{"compound": "potassium hafnium niobium nitride (KHfNbN3)", "space_group": "P4/nmm, No. 129", "method": "r2SCAN meta-GGA", "net moment [μB per atom]": 0.00}
{"compound": "cesium zirconium tantalum nitride (CsZr3Ta6N12)", "space_group": "P-31m, No. 162", "method": "r2SCAN meta-GGA", "shear modulus [GPa]": 45, "Young's modulus [GPa]": 117}